First-principles data

compound  system  theory  remark  result
a-InGaO (In:Ga = 1:5)  O atom (bonded to 2 Ga; 3.90 Å from the defect) at an O vacancy holding one H (charge +1; as H on metal; the missing O was bonded to 4 Ga; nearest metals Ga at 1.9 Å, Ga at 2.1 Å, Ga at 2.5 Å, Ga at 2.7 Å and Ga at 3.0 Å)  r²SCAN  not checked against measurements; a learned potential made the glass; the structure isn't a minimum in HSE06; includes a lasting rearrangement of the glass; without the cell's charged background, about 0.2 eV higher per unit of positive charge; with the core hole its sign may differ  initial-state O 1s binding-energy shift (relative to its element's mean in the defect-free film) -1.03 eV; initial-state O 1s binding-energy shift (relative to the same atom without the defect) -0.01 eV
MgO (magnesium monoxide)  Mn(Mg), charge +1, spin 2, about D4h symmetry, nucleus: Mn with 6 O at 1.98 to 2.17 Å, part of the defect and with the most spin  HSE06  -  net spin on the atom (in its Voronoi cell) 3.765 electrons; net s spin on the atom (in its PAW sphere) 0.022 electrons; net p spin on the atom (in its PAW sphere) 0.027 electrons; net d spin on the atom (in its PAW sphere) 3.701 electrons